When the reaction Si-H* + InMe3 → Si-InMe2* + CH4 (ligand exchange on a hydrogen-ended surface) on H/Si(110) at a coverage of one H on each first-layer Si (1.25 nm² surface cell) is calculated with HSE06-D3(BJ)//r2SCAN+rVV10 with a CCSD(T) cluster correction (remark: not checked against measurements), the forward barrier from the adsorbed state is 1.52 eV, the ΔE‡ relative to separated reactants is 0.99 eV, the reverse barrier from the adsorbed products is 2.35 eV and the overall barrier E_b (biggest climb from any state to a downstream state, up to and including desorption) is 1.52 eV.

We ran rev-vdW-DF2 on the cyclo[CH(SiH3)CHCHCHCH]* → (Cp)* + SiH3* step on an Si-terminated ZrSi2(021) slab in the c < a < b setting and found that its d(Si–C) at the transition state for the bond being cleaved is 2.13 angstrom, its rigid-slab imaginary frequency at the first-order saddle point, given as a positive number is 95 cm-1, its net Bader charge of the adsorbate at the transition state is -0.75 e and its zero-point energy contribution to the forward activation barrier is -0.07 eV.

We ran r2SCAN+rVV10 on a single Pd adatom at an A step (with a square microfacet) of Pt(111) (remark: the slab's magnetism may be an artefact) and found that its energy at the lower step edge relative to the terrace is -0.836 eV.

When an N atom (in C6H18N3Sn; bonded to 2 C and Sn; one of 3 alike) of the adsorbed product of the step N-H* + Sn(NMe2)4 → N-Sn(NMe2)3* + HNMe2 on α-cristobalite SiO2(101) with 4.9 NH2 per nm² (coverage 0.61 per nm²) is calculated with r2SCAN+rVV10 (remark: one of several forms of this termination; the surface is metastable, as it has a lower form; the product may have lower forms), the N–C bond length is 1.45 angstrom, the N–Sn bond length is 2.03 angstrom and the height h above the top non-H atom of the adsorbate-free slab is 1.9 angstrom.

We ran r²SCAN on the recoil ejection of H from the surface of H-terminated Si0.5Ge0.5(100)-(2×1) (one H per dimer atom) after addition of 1.6 HCl per nm² (H knocked outward at 0° to the surface normal, starting 0.49 Å below the highest atom, 1 H-Ge bond to the substrate, 1.22 nm² supercell at 0 K) (remark: Bader's method divides the host's own bonds unreliably) and found that its average Bader charge on the bonded Ge neighbours prior to recoil is 0.24 e.

We ran r²SCAN on GaN (P63mc) with P on 1.39% of the N sites (6.1×10²⁰ cm⁻³) (periodic array of neutral dopants, at the undoped r2SCAN lattice, no spin-orbit coupling) (remark: not checked against measurements) and found that its scattering potential of the dopant for conduction electrons (product of cell volume and r.m.s. matrix element, wave vector change 0.40 Å⁻¹, 0.65 eV from the band edge) is 27 eV Å³.

We ran optB88-vdW//rev-vdW-DF2 on the reaction SiH3N(CH3)2* → N(CH3)2* + SiH3* on Si-terminated tetragonal WSi2(112) precovered with 6.4 Br per nm² (1.24 nm² surface supercell) (remark: the same calculation in rev-vdW-DF2 missed its lab check on clean surfaces' barriers; the surface itself rearranges; the layer has a lower arrangement that the search missed) and found that its E_a from the adsorbed reactant is 2.01 eV.

We ran r²SCAN on Se on O's site in monoclinic ZrO2 in P21/c (on the O site with 3 Zr neighbours at a mean 2.09 Å, net spin 1 μB at charge +3 and 0 μB at charge +2) (remark: it has rearranged away from the named sites; one charge is never the lowest (negative U); the host also self-traps holes; such barriers missed their lab check, and real ones can be far lower) and found that its classical thermal barrier for hole capture from the 1D configuration-coordinate model, starting charge state +2 is 0.00 eV and its activation barrier for capture of a hole at charge +2, Marcus model is 0.01 eV.